Computed values

With rev-vdW-DF2//r²SCAN+rVV10, we obtain for the reaction BuSH → SBu* + H* (by S-H scission, opening one of the surface's Si-O bonds; BuSH = butanethiol) on (101)-oriented α-cristobalite SiO2 capped with 4.9 Cl atoms per nm² of surface (1.63 nm² of surface per supercell) (remark: not checked against measurements) an adsorbed-product state energy with respect to the isolated reactants of 0.99 eV. Calculations on the reaction Al(acac)(CH3)* → Al(CH3)* + acac* on Cu(111) (acac: acetylacetonate) with RPBE//rev-vdW-DF2 (remark: this method puts whole depositions too far uphill) yield an energy of reaction with all species adsorbed separately of 2.02 eV. Calculations on AlH3F* → AlH3* + F* on Ru(0001) with r²SCAN+rVV10//rev-vdW-DF2 (remark: this method puts whole depositions too far uphill) yield an energy of reaction with all species adsorbed separately of 1.95 eV. With rev-vdW-DF2//r²SCAN+rVV10, we obtain for the reaction Mo(CO)6 → Mo(CO)5* + CO* at a full inhibitor layer of hexafluoroacetylacetone (enol) (bound by Hhfac → C5HO2F6* + ½ H2; 2.6 per nm²), less one molecule per cell, on bare Mo(110) (1.54 nm² cell) (remark: not checked against measurements) an adsorbed-product state energy with respect to the isolated reactants of -2.97 eV. With optB88-vdW//r²SCAN+rVV10, we obtain for the reaction [C5H7O2]* + Ru(tmm)(CO)3 → [C5H7O2]Ru(tmm)(CO)2* + CO (Ru(tmm)(CO)3 = tricarbonyl(trimethylenemethane)ruthenium) at a full inhibitor layer of acetylacetone (enol) (bound by Hacac + OH* → C5H7O2* + H2O; 3.1 per nm²) on amorphous Ta2O5 with 4.7 OH/nm² (1.27 nm² of surface per supercell) (remark: not checked against measurements; one patch of a glass that a learned potential made; the slab has a lower form) an adsorbed-product state energy with respect to the isolated reactants of 0.92 eV and an overall reaction energy, separated reactants to separated products of 0.93 eV. Calculations on the reaction PH2* → PH* + H* (decomposition of an adsorbed fragment; the group's H moves to a surface Si atom that is three or more bonds from its site, and its P atom bonds to a surface Si atom that is bonded to its site) at neighbouring atoms of two dimers in one row (Si-PH2 and Si-H) on otherwise clean Si(001)-2×1 (2.36 nm² cell) with HSE06-D3(BJ)//r²SCAN+rVV10 (remark: not checked against measurements; a state with two lone dangling bonds may have a lower, spin-polarized form; the reference surface isn't in its lowest form) yield a reaction energy, E(products) − E(reactants) of -1.08 eV. With r²SCAN+rVV10, we obtain for the reaction MoO2Cl2 → MoO2Cl* + Cl* at a full inhibitor layer of trimethoxy(propyl)silane (bound by Si(nPr)(OMe)3 + H* → SiC5H13O2* + CH4O; 2.5 per nm²), less one molecule per cell, on amorphous HfO2 with 6.7 OH/nm² (1.19 nm² of surface per supercell) (remark: not checked against measurements; one patch of a glass that a learned potential made) an adsorbed-product state energy with respect to the isolated reactants of -1.50 eV. Calculations on the reaction Si-Si + H2O → Si-OH + H-Si of one molecule with one Si-Si bond in hydrogenated amorphous silicon carbide (SiC:H) with 42% H (modelled as Si40C44H60) (lowest found in a search over such bonds) with rev-vdW-DF2 on r²SCAN+rVV10 geometries (remark: the same calculation in r2SCAN+rVV10 missed its lab check on reaction energies; the glass is a bond-switching model) yield a reaction energy relative to the gas-phase molecule and the pristine glass (negative = exothermic) of -1.27 eV. With RPBE//rev-vdW-DF2, we obtain for the formation of 2 O* from surface-bound O2 on the (111) facet of Rh with an adlayer of 1.9 acetylacetonate ligands per nm² (1.57 nm² cell, acac: acetylacetonate) (remark: not checked against measurements) an energy of reaction with all species adsorbed separately of -2.33 eV. With rev-vdW-DF2, we obtain for the reaction SiH2N(C(CH3)(NCH3))(CH3)* → SiHN(C(CH3)(NCH3))(CH3)* + H* on Ir(111) (remark: not checked against measurements) an energy of reaction with all species adsorbed separately of -0.82 eV. Calculations on CH2N* → CH2* + N* on the Al-terminated Al3Ta(110) surface with rev-vdW-DF2 (remark: not checked against measurements) yield an energy of reaction with all species adsorbed separately of -0.11 eV. Calculations on bond cleavage in adsorbed AlH2(N(CH3)3) yielding the adsorbates AlH2 and N(CH3)3 on aluminum-terminated RuAl(100) with r²SCAN+rVV10//rev-vdW-DF2 (remark: this method puts whole depositions too far uphill) yield an energy of reaction with all species adsorbed separately of 0.03 eV. With rev-vdW-DF2//r²SCAN+rVV10, we obtain for the reaction MoCl5 → MoCl4* + Cl* at a full inhibitor layer of 1,2-ethanedithiol (bound by ethanedithiol → C2H4* + 2 S* + H2; 2.0 per nm²) on bare W(110) (1.48 nm² cell) (remark: not checked against measurements; the inhibitors move aside, over an unknown barrier) an adsorbed-product state energy with respect to the isolated reactants of -2.49 eV. With optB88-vdW//r²SCAN+rVV10, we obtain for the reaction Hthd → thd* + H* (by O-H scission; Hthd = 2,2,6,6-tetramethyl-3,5-heptanedione (enol)) on amorphous Al2O3 with 7.2 OH/nm² (2.22 nm² of surface per supercell) (remark: not checked against measurements; one patch of a glass that a learned potential made; the slab has a lower form) an adsorbed-product state energy with respect to the isolated reactants of -0.74 eV. With rev-vdW-DF2//r²SCAN+rVV10, we obtain for the reaction SiH2(g) → SiH2* (addition to dangling bonds; the Si atom bridges the two sites) at the two atoms of one dimer (bare Ge and bare Ge) on otherwise hydrogen-covered silicon (001)-(2×1) surface (slab model with a 2.36 nm² lateral cell) (remark: not checked against measurements; a structure isn't fully relaxed; other bonds change too; the product isn't quite the equation's) a reaction energy relative to the separated reactants of -2.23 eV. With rev-vdW-DF2, we obtain for CH2N* → HCN* + H* on Al/Co-terminated CoAl(110) (remark: not checked against measurements) an energy of reaction with all species adsorbed separately of -0.34 eV. With optB88-vdW//rev-vdW-DF2, we obtain for the reaction SiCl3* → SiCl2* + Cl* on Si-terminated Mo3Si(110) (remark: not checked against measurements) an energy of reaction with all species adsorbed separately of 0.14 eV. Calculations on the reaction CH3C* → CH3* + C* on Si-terminated ZrSi2(021) (axes c < a < b) with rev-vdW-DF2 (remark: not checked against measurements) yield an energy of reaction with all species adsorbed separately of -0.48 eV.